First-principles data

[MACE-MPA-0 (machine-learned potential)] tetragonal BaSrRu₂O₆ [P4/mmm, No. 123], under biaxial strain of -1.5% in the (100) plane: strain energy Es = 3.965 meV per atom, mean biaxial stress (tension positive) = -3.340 GPa